DFT results

bare AlN(10-10), Cl atom (in Cl3Si; bonded to Si; one of 2 alike) of reacted SiCl4 (split into Cl3Si (on Al and N) and Cl (on Al)), coverage 1.08 per nm² | r2SCAN+rVV10 (remark: other products may be lower) | length of the Cl–Si bond: 2.03 Å | z − z(top heavy atom of the adsorbate-free surface): 3.0 Å
amorphous InGaZnO4 of low density (5.24 g/cm³), Zn atom (bonded to 4 O; 3.82 Å from the defect) at interstitial H (charge +1; as a hydroxyl; nearest metals Zn at 2.6 Å, Zn at 2.6 Å, In at 2.8 Å, In at 2.9 Å and Ga at 3.2 Å) | HSE06 on r2SCAN geometries (remark: such values missed their lab check; a learned potential made the glass) | ⁶⁷Zn quadrupolar coupling constant C_Q: -27.1 MHz
ferroelectric orthorhombic HfO$_{2}$, hydrogen at an interstitial site, ground-state configuration along the migration path | HSE06 (remark: a rival form or path lies close; not checked against measurements) | relaxation volume at charge +1, Fermi level at the top of the valence band: 1.8 Å3 | V$_{rel}$ (q = +1, E$_{F}$ = CBM): 3.2 Å3
V_O with added H near the a-SiO$_{2}$/a-InGaZnO$_{4}$ interface (model 2), distance from interface 2 into the amorphous InGaZnO$_{4}$: 0.5 Å | r2SCAN (remark: one site in one model; not checked against measurements) | detachment energy of hydrogen as a free atom, with the charge state staying at +1: 4.30 eV
rutile SnO$_{2}$, indium-for-tin substitution, charge state -1 | HSE06 | minimum principal value of the onsite force-constant tensor Φ$_{ii}$ of the indium atom: 13.2 eV/Å² | on-site IFC of In (intermediate axis): 18.5 eV/Å² | on-site force constant of In along the stiffest direction: 25.2 eV/Å²
O_i defect in amorphous In-Zn oxide, cation ratio In:Zn = 1:1, Fermi energy at the conduction band edge, ½O$_{2}$ reference, site relaxing to an O–O peroxide dimer in the 0 charge state, with Zn at 2.02 Å and In at 2.24 Å on one end, two In at 2.19 and 2.32 Å on the other | r2SCAN (remark: a learned potential made the glass; not checked against measurements, and a related check on crystals missed; one site in one model; includes a lasting rearrangement of the glass) | charged-state formation energy (q = 0): 0.21 eV | charged-state formation energy (q = -2): -0.24 eV
self-trapped holes (a peroxide at charge +2) in amorphous Ga2O3, on atoms within a few Å of an O site at the top of the valence band, originally bonded to Ga at 1.84 Å, Ga at 1.90 Å | r2SCAN (remark: a learned potential made the glass; not checked against measurements, and a related check on crystals missed; a single hole may be bound too weakly; one site in one model; includes a lasting rearrangement of the glass) | charge-state transition level (+2/+1) under the CBM: 2.18 eV | donor ionization energy (+1/0): 2.11 eV | charge-state transition level (+2/+1) referenced to the VBM: 0.12 eV | charge-state transition level (+1/0) referenced to the VBM: 0.18 eV
an isolated pair of neutral In and Au atoms, lowest electronic state found, spin-unrestricted | scalar-relativistic r2SCAN | N↑ − N↓ at 1 Å separation: 2 | N↑ − N↓ at 1.1 Å separation: 2 | N↑ − N↓ at 1.2 Å separation: 2 | N↑ − N↓ at 1.3 Å separation: 2 | N↑ − N↓ at 1.4 Å separation: 2 | N↑ − N↓ at 1.5 Å separation: 0.00
MoOI adsorbed on the Si-terminated (112) surface of tetragonal MoSi$_{2}$ | detailed balance with unit sticking on optB88-vdW//rev-vdW-DF2 (remark: the same calculation in rev-vdW-DF2 missed its lab check on binding energies) | log10 of the desorption rate constant in s⁻¹ at 200 °C: -41.8 | log10 of the desorption rate constant in s⁻¹ at 300 °C: -31.3 | log10 of the desorption rate constant in s⁻¹ at 400 °C: -23.8
gaseous IrH2Cl⁺, doublet, cation of: chlorodihydridoiridium | ωB97X-D3(BJ) | centre-to-ligand Ir–H distance: 1.528 Å | Ir–Cl distance: 2.106 Å | Cl–Ir–H angle: 93 degrees | angle H-Ir-H: 75 degrees
the reaction MoNF2* + H* → MoNF* + HF* on Mo/N-terminated β-Mo2N(001) | rev-vdW-DF2 (remark: this method missed its lab check) | energy barrier measured from the isolated adsorbed reactants: 1.78 eV
an O vacancy with added H near the interface of amorphous Al2O3 on amorphous InGaZn4O7, 6.4 Å into the amorphous InGaZn4O7 from interface 1 | HSE06 (remark: one site in one model; a lower structure may be missing; the passivant doesn't stay bonded at the defect; includes a wider rearrangement of the stack; not checked against measurements) | binding energy relative to interstitial H 6.9 Å into amorphous InGaZn$_{4}$O$_{7}$, bound positive, Fermi level at the amorphous InGaZn$_{4}$O$_{7}$ valence band edge: -0.03 eV | H dissociation energy to interstitial H 6.9 Å into a-InGaZn$_{4}$O$_{7}$, E$_{F}$ at mid-gap of a-InGaZn$_{4}$O$_{7}$: -0.03 eV
α-quartz GeO2 in P3121, vacancy of Ge, charge -3, spin 1/2, about C1 symmetry, nucleus: O with 2 Ge at 1.73 to 1.89 Å, part of the defect, 3.89 Å from the atom with the most spin | HSE06 (remark: this charge is never the stable one) | Fermi contact hyperfine coupling a$_{iso}$ of ¹⁷O: 0.02 MHz | b(¹⁷O) in A∥ = a + 2b: -0.16 MHz | ¹⁷O C$_{Q}$: -6.17 MHz | η$_{EFG}$: 0.84 | ∫(ρ↑ − ρ↓) dV over the atom's Voronoi cell: 0.000 electrons
gas-phase dissociation GeMe2(SiH3)⁺ → GeMe(SiH3) + CH3⁺ | ωB97M-V//ωB97X-D3(BJ) (remark: not checked against measurements) | E$_{diss}$ at 0 K: 5.49 eV
CO$_{2}$/Cu(111) | optB88-vdW//rev-vdW-DF2 (remark: the same calculation in rev-vdW-DF2 missed its lab check on binding energies) | harmonic Gibbs free energy of adsorption at 10 Pa and 200 °C: 0.75 eV | harmonic Gibbs free energy of adsorption at 10 Pa and 300 °C: 0.94 eV | harmonic Gibbs free energy of adsorption at 10 Pa and 400 °C: 1.12 eV
the reaction O2* → 2 O* on Ni(111) | rev-vdW-DF2 (remark: this method missed its lab check; it probably has a faster way to split) | forward activation barrier from the adsorbed reactant: 0.04 eV | E$_{TS}$ − E(gas-phase reactant): -1.63 eV